DFT results

At the DFT-r2SCAN level, Ir₃Rh₂Ba₂B₄ (space group Fmmm, orthorhombic) shows a total DOS at the Fermi energy calculated with SOC of 0.34 per eV per atom.